DFT results

Task: estimate the detailed balance with unit sticking on optB88-vdW//rev-vdW-DF2 result for RuO3 on Al/Ru-terminated RuAl(110) (remark: the same calculation in rev-vdW-DF2 missed its lab check on binding energies; some starts fell apart, so it may be short-lived).
Answer: log10(kd/s⁻¹) for desorption at 200 °C -39.3, log10(kd/s⁻¹) for desorption at 300 °C -29.4 and log10(kd/s⁻¹) for desorption at 400 °C -22.4

Task: estimate the detailed balance with unit sticking on r²SCAN+rVV10//rev-vdW-DF2 result for SiH3OC(CH3)(CHC(CH3)(O)) adsorbed on the Ir(100) surface (remark: the same calculation in rev-vdW-DF2 missed its lab check on binding energies; a lower, chelated state may have been missed).
Answer: log10(kd/s⁻¹) for desorption at 200 °C -7.3, log10(kd/s⁻¹) for desorption at 300 °C -2.6 and log10(kd/s⁻¹) for desorption at 400 °C 0.6

Task: estimate the detailed balance with unit sticking on optB88-vdW//rev-vdW-DF2 result for cyclo[CH2CH2CHCHCHCHCHCH] adsorbed on Al/Cu-terminated η2-CuAl(001) (axes b < c < a) (remark: the same calculation in rev-vdW-DF2 missed its lab check on binding energies).
Answer: log10(kd/s⁻¹) for desorption at 200 °C -10.8, log10(kd/s⁻¹) for desorption at 300 °C -5.7 and log10(kd/s⁻¹) for desorption at 400 °C -2.1

Q: What does detailed balance with unit sticking on rev-vdW-DF2 give for O2 adsorbed on Al/Cu-terminated θ-CuAl2(101) (remark: this method missed its lab check on binding energies; some starts fell apart, so it may be short-lived)?
A: The log10(kd/s⁻¹) for desorption at 200 °C is -15.5, the log10(kd/s⁻¹) for desorption at 300 °C is -9.9 and the log10(kd/s⁻¹) for desorption at 400 °C is -6.0.

Task: estimate the detailed balance with unit sticking on rev-vdW-DF2 result for HCHO adsorbed on Al-terminated D023-ZrAl3(110) (remark: this method missed its lab check on binding energies).
Answer: log10(kd/s⁻¹) for desorption at 200 °C -2.2, log10(kd/s⁻¹) for desorption at 300 °C 1.0 and log10(kd/s⁻¹) for desorption at 400 °C 3.3

Q: What does detailed balance with unit sticking on r²SCAN+rVV10//rev-vdW-DF2 give for Al(CH2CHCH2)I2 adsorbed on Al-terminated NiAl(100) (remark: the same calculation in rev-vdW-DF2 missed its lab check on binding energies)?
A: The log10(kd/s⁻¹) for desorption at 200 °C is -22.0, the log10(kd/s⁻¹) for desorption at 300 °C is -14.8 and the log10(kd/s⁻¹) for desorption at 400 °C is -9.7.